{"compound": "migration of one CH3CH(CH2)CH3 group from surface-bound Al(CH3CH(CH2)CH3)3Br to surface-bound TiBr3 to produce Al(CH3CH(CH2)CH3)2Br* and Ti(CH3CH(CH2)CH3)Br3* on the Al-terminated Al3Ti(110) slab", "method": "harmonic transition-state theory on optB88-vdW//rev-vdW-DF2", "remark": "the same calculation in rev-vdW-DF2 missed its lab check on barriers", "log10(k_rev/s⁻¹) at 300 °C, per site at unit coverages": 5.7}